First-principles data

ωB97M-V//r²SCAN+rVV10 gives the reaction H* + H* → H2(g) (recombinative desorption) with one atom from each of two neighbouring top atoms that aren't dimerised (SiH-H and SiH-H) on H-terminated Si(001)-(2×1) under +1.5% in-plane strain (2.44 nm² cell) (remark: not checked against measurements) an energy of reaction to the separated products of 0.36 eV, a pre-desorption reaction energy (to adsorbed products) of 0.34 eV and an energy of desorption of the gaseous product of 0.02 eV.
RPBE//r²SCAN+rVV10 predicts that the etch step *WOF3 + *F → WOF4(g) (the W is an adatom, and takes F from the terrace) on W(110) with 3.5 F per nm² on its terrace (1.13 nm² cell) (remark: not checked against measurements) has an E_rxn to the isolated products of 2.24 eV, an energy change of the surface reaction up to the adsorbed products, without desorption of 0.72 eV and a ΔE_des of the gaseous product of 1.51 eV.
r²SCAN+rVV10 gives the reaction MoO2Cl2 → MoO2Cl* + Cl* at a full inhibitor layer of diethyl sulfide (bound by Et2S → C2H5S* + C2H5*; 2.2 per nm²) on clean TiN(100) (1.78 nm² cell) (remark: not checked against measurements) a reaction energy before product desorption, relative to the separated reactants of -3.32 eV.
rev-vdW-DF2 gives the loss of one N(CH3)2 ligand from Al(N(CH3)2)2(Cp)* to give Al(N(CH3)2)(Cp)* and N(CH3)2* on the Al/Ni termination of NiAl(110) (remark: this method puts whole depositions too far uphill) a reaction energy with each species adsorbed separately of 0.19 eV.
RPBE//rev-vdW-DF2 gives the reaction CH3NC(CH3)NCH* → CH3NC(CH3)NC* + H* on Cu(111) (remark: not checked against measurements) a reaction energy with each species adsorbed separately of -0.05 eV.
optB88-vdW//rev-vdW-DF2 predicts that detachment of PF3 from surface-bound Ru(PF3), with both PF3 and Ru staying adsorbed, on Ru(0001) (remark: this method puts whole depositions too far uphill; a bond is so stretched that an adsorbate may be little more than its pieces; a ligand is bound by another atom than usual) has a reaction energy with each species adsorbed separately of -0.04 eV.
r²SCAN+rVV10//rev-vdW-DF2 predicts that the reaction cyclo[CCH(O)CHCHCHCH]* → cyclo[CCH(O)CCHCHCH]* + H* on Mo(111) (remark: not checked against measurements) has a reaction energy with each species adsorbed separately of -0.17 eV.
optB88-vdW//r²SCAN+rVV10 predicts that the reaction N-[C4H8O]* + RuCp2 → N-Ru(C5H5)* + [C4H8O]C5H5* (RuCp2 = bis(cyclopentadienyl)ruthenium) at a full inhibitor layer of butanal (bound by butanal → C4H8O*; 0.9 per nm²) on a-Si3N4 surface bearing 4.3 NH2 groups and 4.3 NH groups per nm² (1.16 nm² cell) (remark: not checked against measurements; its edge-sharing tetrahedra may be unusually reactive; one patch of a glass that a learned potential made; the slab has a lower form) has a reaction energy before product desorption, relative to the separated reactants of 1.42 eV.
r²SCAN on r²SCAN+rVV10 geometries predicts that the reaction Mg-O + H2O → Mg-OH + H-O of one molecule with one Mg-O bond in amorphous MgSiO3 (at one 1.97 Å bond picked for a low transition state and for a low product, with the attacked Mg bonded to 4 O, and the leaving O to 1 Si and 2 Mg at angles of 91° and 141° to the bond) (remark: the same calculation in r2SCAN+rVV10 missed its lab check on reaction energies; a learned potential made the glass; other bonds change too; the search is unsure in glasses with a metal; the attacked bond doesn't fully break) has a reaction energy ΔE referenced to the isolated molecule and the bare glass, negative if favorable of -0.93 eV.
r²SCAN+rVV10//rev-vdW-DF2 predicts that the elementary step H2* → 2H* on Rh(111) with a H precoverage of 13.9 × 10¹⁴ atoms/cm² (1.01 nm² cell) (remark: not checked against measurements; the slab's lower magnetic state isn't used) has a reaction energy with each species adsorbed separately of -0.81 eV.
PBE0-D3(BJ) on r²SCAN+rVV10 geometries predicts that the reaction Si-N + H2 → Si-H + H-N of one molecule with one Si-N bond in amorphous SiBCN with 8% H (modelled as Si28B24N54C8H10) (at one 1.82 Å bond picked for a low transition state, with the attacked Si bonded to 4 N, and the leaving N to 1 B and 2 Si at angles of 78° and 136° to the bond) (remark: the same calculation in r2SCAN+rVV10 missed its lab check on reaction energies; the glass is a bond-switching model; other bonds change too; this glass's gap and easiest reactions may be those of defects; the molecule splits at another bond first) has a reaction energy ΔE referenced to the isolated molecule and the bare glass, negative if favorable of 0.04 eV.
RPBE//rev-vdW-DF2 gives SiHF3(a) → SiHF2(a) + F(a) on the Si-terminated (111) face of TiSi2, Strukturbericht C54 (remark: not checked against measurements; a pose with a barely broken bond is lower) a reaction energy with each species adsorbed separately of 0.27 eV.
RPBE//rev-vdW-DF2 gives the reaction Ni(Me-amd)* + H* → Ni* + HMe-amd* on Ni-terminated δ-Ni2Si(100) (axes b < a < c) (HMe-amd: N,N'-dimethylacetamidine, Me-amd: N,N'-dimethylacetamidinate) (remark: this method puts whole depositions too far uphill) a reaction energy with each species adsorbed separately of -0.06 eV.
optB88-vdW//rev-vdW-DF2 gives the reaction BH2OC(CF3)(CHC(CF3)(O))* → hfac* + BH2* on Ir(111) (hfac: hexafluoroacetylacetonate) (remark: not checked against measurements; a bond is so stretched that an adsorbate may be little more than its pieces) a reaction energy with each species adsorbed separately of 0.18 eV.
r²SCAN+rVV10//rev-vdW-DF2 gives the elementary step Si3H8* + * → SiH3SiH2SiH2* + H* on tetragonal WSi2(112) with Si termination (remark: not checked against measurements) a reaction energy with each species adsorbed separately of -1.45 eV.
optB88-vdW//rev-vdW-DF2 gives the reaction cyclo[C(CH2CH3)(SiH)CHCHCHCH]* → cyclo[C(CH2CH3)(Si)CHCHCHCH]* + H* on Ni/Si-terminated NiSi(010) (axes b < a < c) (remark: not checked against measurements) a reaction energy with each species adsorbed separately of 0.02 eV.
r²SCAN+rVV10//rev-vdW-DF2 gives the elementary step Al(CH3)Cl2* → AlCl2* + CH3* on CoAl(110) with mixed Al/Co termination (remark: this method puts whole depositions too far uphill; the slab's lower magnetic state isn't used) a reaction energy with each species adsorbed separately of -0.64 eV.
RPBE//rev-vdW-DF2 predicts that the reaction CH3C(CH2)OH* → CH3C(CH)OH* + H* on Ni(111) (remark: not checked against measurements) has a reaction energy with each species adsorbed separately of -0.20 eV.
RPBE//r²SCAN+rVV10 predicts that the reaction SiCl2(g) → SiCl2* (addition to dangling bonds; the Si atom bridges the two sites) at the two atoms of one dimer (bare Ge and bare Ge) on otherwise H-passivated Si(001)-2×1 surface (2.36 nm² cell) (remark: not checked against measurements) has an overall reaction energy, from the separated reactants to the product of -1.38 eV.
r²SCAN+rVV10 gives the etch step HF(g) → F (on 1 Al) + H (on 1 O) (HF splitting its H-F bond, starting over Al and O) on clean α-Al2O3(0001) surface (1.37 nm² cell) (remark: not checked against measurements) a reaction energy ΔEr from the isolated reactants to the product of -2.45 eV.
ωB97M-V//r²SCAN+rVV10 predicts that the reaction C4H7O2* + H* → C3H8 + CO2* at a full inhibitor layer of butanoic acid (bound by nPrCOOH + OH* → C4H7O2* + H2O; 5.0 per nm²) on a-HfO2 (6.7 OH/nm²) (1.19 nm² cell) (remark: r2SCAN+rVV10 missed its lab check on layers' densities and losses; a product that is written as adsorbed lies loose; one patch of a glass that a learned potential made; other bonds change too) has a ΔEr (products adsorbed on the surface) of 1.50 eV, a ΔE_rxn (separated products) of 2.00 eV and an energy required to desorb the gaseous product of 0.51 eV.
rev-vdW-DF2 gives the reaction (Cp)* → cyclo[CCHCHCHCH]* + H* on Si-terminated tetragonal MoSi2(112) (remark: not checked against measurements; the surface itself rearranges) a reaction energy with each species adsorbed separately of -0.09 eV.
RPBE//rev-vdW-DF2 gives CO* → C* + O* on the Al-terminated (110) surface of Al3Ta (remark: not checked against measurements) a reaction energy with each species adsorbed separately of -0.39 eV.
RPBE//rev-vdW-DF2 predicts that surface decomposition of TaCl5* to TaCl4* + Cl* on the Si termination of TaSi2(10-12) (remark: this method puts whole depositions too far uphill) has a reaction energy with each species adsorbed separately of -0.42 eV.